First-principles data

PBEsol gives the (100) surface of CoMn8 in I4/mmm (d_slab = 11.0 Å) (remark: doubtful) a magnetization M of 0.0 Bohr magnetons per atom.